Hf-W-Ga compound Hf₆WGa₂ (P-62m, #189) by PET-OMat-S (machine-learned potential) => elastic constant C44 69.07 GPa, Poisson's ratio (Hill average) 0.350, longitudinal speed of sound in a polycrystal 3.608 km/s, transverse speed of sound in a polycrystal 1.732 km/s, elastic Debye temperature 212.1 K
w-InN, +1.5% [0001] uniaxial strain by HSE => calculated band gap 0.3 eV [lab value: unstrained InN (P63mc): band gap = 0.7 eV (300 K, direct)]
Pb2NbRuO6 (P4/mmm) by r²SCAN => density of states within about 0.2 eV of the Fermi level 0.213 states/eV per atom, spin polarisation near the Fermi level -86.09 %, largest spin moment on one atom 0.653 μB
Sr₃Co₂S₅Cl₂ (I4/mmm, #139) by DFT-LDA (remark: doubtful: it includes the strain energy of another functional's geometry) => formation energy -1.5 eV per atom
hcp Cu (P63/mmc), +3% uniaxial strain along [11-20] by EAM (force field) (remark: without LO-TO splitting) => highest zone-center phonon frequency 255 cm⁻¹
Cs₆OBr₄ (R-3c, #167) by HSE06@PBE => calculated smallest direct gap 3.468 eV
tantalum carbide (Ta₄C₅) (I4/m, #87) by PW91 => calculated band gap 0.0 eV
Sn4S5Se3, sheet, +1% uniaxial strain in its plane, at right angles to a shortest lattice vector by DFT-LDA (remark: doubtful) => ionization potential 6.3 eV
SnGe2SiO8 (C2), -1.5% biaxial strain in the (100) plane by SevenNet-0 (machine-learned potential) => volume 16 Å³ per atom
HfZrN₂O (Cm, #8), +4.5% (010) biaxial strain, out-of-plane dimension fixed by HSE06@PBE => calculated band gap 3.1 eV
strontium titanium ruthenium oxide (Sr₂TiRuO₆) (P4/mmm, #123) by GGA-PBEsol => formation energy -2.6 eV per atom
Pt-Cu compound PtCu₄ (Immm, #71), under biaxial strain of +0.8% in the (001) plane by GGA-PBEsol => volume 12 Å³ per atom
GeSi₂ (P3m1, #156), -2% [0001] uniaxial strain by WC => calculated smallest direct gap 0.843 eV
manganese boride (MnB₂) (P6/mmm, #191), -3.6% (11-20) biaxial strain, out-of-plane dimension fixed by GGA-PBE (remark: not the ground state) => calculated band gap 0.0 eV [lab value: unstrained MnB2 (P6/mmm): band gap = 0 eV (a metal, no gap)]
ZrTi2NbO8 (P-1) by SevenNet-0 (machine-learned potential) => lowest optical phonon at the zone centre (negative if imaginary) -108.8 cm⁻¹
yttrium nickel boride (Y₃Ni₁₃B₂) (P6/mmm, #191), under biaxial strain of +1.5% in the (0001) plane by GGA-PBEsol => density of states within about 0.4 eV of the Fermi level 0.805 states/eV per atom, spin polarisation near the Fermi level -13.31 %, largest spin moment on one atom 0.218 μB, energy relative to the unstrained cell 5.056 meV/atom, mean in-plane stress, positive in tension 4.329 GPa